First-principles data

When Cs2PdBi2 (Cmcm) is calculated with HSE06 hybrid DFT, the calculated band gap is 1.02 eV. When ThWO4(TeO3) (P2_1/c) is calculated with an optimally tuned hybrid (PBE-based, with a spin-orbit correction), the calculated excess of the least direct gap over the band gap, by the optimally tuned hybrid is 0.00 eV.